Simulation summary

W2Ta (Cmcm), on the lattice of W2Mo | LAK | density of states within about 0.2 eV of the Fermi energy 0.403 states/eV per atom
Nb₅Ru (#123) | PET-OMat-S (machine-learned potential) | lowest zone-centre optic mode frequency (negative when imaginary) 75.51 cm⁻¹
Ba2YK5S6 (C2/m) | WC | computed band-gap energy 1.4 eV
SrLa₂Se₂F₄ (#139) | EV93 | computed band-gap energy 1.8 eV
K₂NaSc₃Se₆ (#8) | r2SCAN+D3(BJ) (remark: doubtful) | mh* (harmonic average over directions) 0.467 m_e
zinc-blende ZnSe (F-43m), +1.5% uniaxial strain along [001] | DFT (PBEsol) (remark: doubtful) | static k value 10 [lab value: unstrained ZnSe (zincblende, F-43m): static permittivity = 9.2]
V2GaC (P63/mmc), +1.2% uniaxial strain along [11-20] | HSE06 hybrid DFT | lowest zone-centre optic mode frequency (negative when imaginary) 101.3 cm⁻¹
MgLaRhSi₂ (#119) | DFT (PBEsol) | density of states within about 0.2 eV of the Fermi energy 0.422 states/eV per atom | shear modulus (VRH average) 62.65 GPa | VRH Young's modulus 158.4 GPa | elastic constant C11 163.7 GPa | elastic constant C12 88.54 GPa | elastic constant C13 77.56 GPa
LaPt₄Zn (#65) | HSE06 hybrid DFT | bulk modulus 164 GPa
Pb2SnS2Te (P-3m1) | DFT (PBEsol) | elastic constant C44 49.05 GPa | ν (Hill average) 0.259 | polycrystalline longitudinal sound velocity 3.586 km/s | transverse wave speed cT in a polycrystalline solid 2.046 km/s | Debye temperature from elastic constants 224.7 K
CaInAlCl₆ (#149) | HSE06 hybrid DFT (remark: doubtful) | mh* (harmonic average over directions) 0.771 m_e
Cu₃SeF₂ (#71) | r2SCAN meta-GGA | density of states within about 0.2 eV of the Fermi energy 0.260 states/eV per atom